Computed values

When an Al$_\text{Ga}$-Zn$_\text{Ga}$ pair in wurtzite GaN (charge 0, spin 1/2, about C1 symmetry, nucleus: Ga with 4 N at 1.93 to 1.96 Å, 1.95 Å from the atom with the most spin, the highest in isotropic coupling's size of 3 such) is calculated with PBEsol on HSE06 geometries (remark: the isotropic part lacks core polarization), the isotropic hyperfine parameter a(⁶⁹Ga) is -45.8 MHz and the anisotropic part (A∥ − a$_{iso}$)/2 of the ⁶⁹Ga hyperfine interaction is 1.79 MHz.
When the Pt$_\text{i}$ defect in zinc-blende GaAs in F$\bar{4}$3m (charge +1, spin 1/2, about C1 symmetry, nucleus: Ga with 4 As at 2.44 to 2.46 Å, 2.44 Å from the atom with the most spin) is calculated with DFT-HSE06 (remark: the isotropic part lacks core polarization), the isotropic hyperfine parameter a(⁶⁹Ga) is -44.5 MHz and the anisotropic part (A∥ − a$_{iso}$)/2 of the ⁶⁹Ga hyperfine interaction is -1.51 MHz.
We ran PBEsol on HSE06 geometries on the Bi$_\text{Ga}$ defect in monoclinic Ga$_2$O$_3$ (charge +1, spin 1/2, on the Ga site with 6 O at a mean 2.00 Å, about Cs symmetry, nucleus: Ga with 6 O at 1.93 to 2.09 Å, 5.52 Å from the atom with the most spin, mean of 2 alike) (remark: the isotropic part lacks core polarization) and found that its isotropic hyperfine parameter a(⁶⁹Ga) is 27.4 MHz and its anisotropic part (A∥ − a$_{iso}$)/2 of the ⁶⁹Ga hyperfine interaction is 0.15 MHz.
When a N$_\text{P}$-H$_\text{i}$ pair in 3C-GaP (charge 0, spin 1/2, about C3v symmetry, nucleus: Ga with 1 H at 2.12 Å and 3 P at 2.33 Å, with the most spin) is calculated with DFT-HSE06 (remark: the isotropic part lacks core polarization), the isotropic hyperfine parameter a(⁶⁹Ga) is 1119 MHz and the anisotropic part (A∥ − a$_{iso}$)/2 of the ⁶⁹Ga hyperfine interaction is 110 MHz.
We ran DFT-HSE06 on Ga on Al's site next to Mg on Al's site in θ-Al2O3 in C2/m (charge +1, spin 1, on the Al site with 4 O at a mean 1.77 Å and the Al site with 6 O at a mean 1.93 Å, about C1 symmetry, nucleus: Ga with 4 O at 1.81 to 1.85 Å, part of the defect, 4.24 Å from the atom with the most spin) (remark: the isotropic part lacks core polarization) and found that its isotropic hyperfine parameter a(⁶⁹Ga) is -1.48 MHz and its anisotropic part (A∥ − a$_{iso}$)/2 of the ⁶⁹Ga hyperfine interaction is 0.14 MHz.
We ran r2SCAN on HSE06 geometries on a Ga$_\text{Hf}$-Y$_\text{Hf}$ pair in ordered Hf$_{0.5}$Zr$_{0.5}$O$_2$ in Pc (polar orthorhombic phase, Hf and Zr in alternate (001) planes, charge -1, spin 1/2, about C1 symmetry, nucleus: Ga with 6 O at 1.95 to 2.10 Å, part of the defect, 1.95 Å from the atom with the most spin) (remark: a lower, rearranged state exists; the isotropic part lacks core polarization; in a test radical the isotropic part was over 25% off the all-electron value) and found that its isotropic hyperfine parameter a(⁶⁹Ga) is -101 MHz and its anisotropic part (A∥ − a$_{iso}$)/2 of the ⁶⁹Ga hyperfine interaction is -1.00 MHz.
When a Li$_\text{Zn}$-Sn$_\text{Ga}$ pair in indium gallium zinc oxide InGaZnO$_4$ in P2/m (Ga and Zn ordered in rows, charge +1, spin 1/2, about C1 symmetry, nucleus: Ga with 5 O at 1.85 to 2.12 Å, 1.97 Å from the atom with the most spin) is calculated with r2SCAN on HSE06 geometries (remark: the isotropic part lacks core polarization; in a test radical the isotropic part was over 25% off the all-electron value), the isotropic hyperfine parameter a(⁶⁹Ga) is -63.8 MHz and the anisotropic part (A∥ − a$_{iso}$)/2 of the ⁶⁹Ga hyperfine interaction is -1.23 MHz.
When a Ga$_\text{Sn}$-Sb$_\text{Sn}$ pair in tetragonal rutile SnO$_2$ (charge +1, spin 1/2, about Cs symmetry, nucleus: Ga with 6 O at 1.96 to 2.16 Å, part of the defect, 2.16 Å from the atom with the most spin) is calculated with PBEsol on HSE06 geometries (remark: the isotropic part lacks core polarization), the isotropic hyperfine parameter a(⁶⁹Ga) is -38.8 MHz and the anisotropic part (A∥ − a$_{iso}$)/2 of the ⁶⁹Ga hyperfine interaction is 0.43 MHz.